Calculated properties

| formula | case | method | remark | result |
|---|---|---|---|---|
| Mg at the W Σ3 (111) symmetric tilt GB with [1-10] tilt axis (bcc) | one impurity atom per 0.70 nm² | DFT-PBEsol | the same calculation in r2SCAN missed its lab check | segregation energy from a substitutional site in bulk W (negative if bound) (most stable site) -0.64 eV |
| Pd_Ta defect at a depth of 0.6 Å in N-terminated ε-TaN(10-11) | - | r²SCAN+rVV10 on rescaled rev-vdW-DF2 geometries | the same calculation in rev-vdW-DF2 missed its lab check on pure metals | substitution energy (Pd taken from solid Pd, Ta returned to solid Ta) 1.70 eV |